DFT results

Formula, Case, Functional, Remark, ⁷¹Ga quadrupole coupling C_Q (eQV_zz/h) [MHz], ηQ
amorphous InGaZnO₄ with a low mass density of 5.24 g cm⁻³, "Ga atom (bonded to 4 O at 1.82 to 1.90 Å), non-defective cell, melt-quench realization 6", r2SCAN, such values missed their lab check; a learned potential made the glass, -18.9, 0.62